Simulation summary

At the AM05 level, a neutral Pd-on-In antisite in La3Pd2CuIn3 (P31m) (27-atom cell, from the pure elements) (remark: doubtful: it includes the strain energy of another functional's geometry) shows a defect formation energy of 0.3 eV.
At the r²SCAN level, Al_{Sr}× (16-fold site) in Sr3Pd7Al2 (C2/m) (36-site supercell, all Δμ = 0 relative to the elemental phases) shows a defect formation energy of 1.2 eV.
At the r²SCAN-L level, Pt_{Mo}× in Mo2RhPt (P4/mmm) (32-site supercell, all Δμ = 0 relative to the elemental phases) (remark: doubtful: it includes the strain energy of another functional's geometry) shows a defect formation energy of 0.1 eV.
At the HSE06 level, Mg_{Si}× in MgAg2SiS4 (I-42m) (32-site supercell, all Δμ = 0 relative to the elemental phases) (remark: doubtful: it includes the strain energy of another functional's geometry) shows a defect formation energy of 1.7 eV.
At the MS-B86bl level, C_{i}× in BaLaPt8B2 (P6/mmm) (36-site supercell, all Δμ = 0 relative to the elemental phases) (remark: doubtful: it includes the strain energy of another functional's geometry) shows a defect formation energy of 2.7 eV.
According to r²SCAN, H_{i}× in NbMnAu2 (P4/mmm) (32-site supercell, all Δμ = 0 relative to the elemental phases) (remark: doubtful: it includes the strain energy of another functional's geometry) has a defect formation energy of 0.0 eV.
According to HSE06, a neutral Cu interstitial in Pt5SSe4Te5 (P3m1) (45-atom cell, from the pure elements) (remark: doubtful: it includes the strain energy of another functional's geometry) has a defect formation energy of 0.9 eV.
At the r²SCAN level, Cu_{i}× in GaAl2N2As (P1) (24-site supercell, all Δμ = 0 relative to the elemental phases) shows a defect formation energy of 2.3 eV.
According to r²SCAN, a neutral Sc vacancy (next to 3 As, 2 S and 1 Se) in Sc4As2SeS (P2/m) (32-atom cell, from the pure elements) has a defect formation energy of 2.3 eV.
At the HSE06 level, a neutral Pd vacancy in La2Pt3PdSn2 (P3m1) (32-atom cell, from the pure elements) (remark: doubtful: it includes the strain energy of another functional's geometry) shows a defect formation energy of 1.3 eV.
At the r²SCAN+rVV10 level, H_{i}× in LiF2H (P63/mmc) (32-site supercell, all Δμ = 0 relative to the elemental phases) (remark: doubtful: it includes the strain energy of another functional's geometry) shows a defect formation energy of 3.0 eV.
According to HSE06, a neutral Te vacancy (next to 2 Bi and 4 In) in In3BiTe4 (I4/mmm) (32-atom cell, from the pure elements) (remark: doubtful: it includes the strain energy of another functional's geometry) has a defect formation energy of 1.1 eV.
At the GGA-PBEsol level, Te_{i}× in SrCuTeO6 (P312) (27-site supercell, all Δμ = 0 relative to the elemental phases) shows a defect formation energy of -3.1 eV.
At the MS-B86bl level, a neutral Li interstitial in RbLiHgF6 (P312) (27-atom cell, from the pure elements) (remark: doubtful: it includes the strain energy of another functional's geometry) shows a defect formation energy of -5.8 eV.
According to r²SCAN+rVV10, Va_{O}× (site 7 of 8) in HfSn2GeO8 (Cm) (36-site supercell, all Δμ = 0 relative to the elemental phases) (remark: doubtful: it includes the strain energy of another functional's geometry) has a defect formation energy of 4.5 eV.
At the r²SCAN+SOC level, a neutral C interstitial in ZrAgCu (P-6m2) (36-atom cell, from the pure elements) (remark: doubtful: it includes the strain energy of another functional's geometry) shows a defect formation energy of 1.1 eV.